Calculations on K3Ag2CrF9 in P-3m1 with r2SCAN+U yield an average volume per atom of 15.7 A^3/atom.
Calculations on Cu5CdBr12 in C2/m with r2SCAN+U+rVV10 yield an average volume per atom of 25.5 A^3/atom.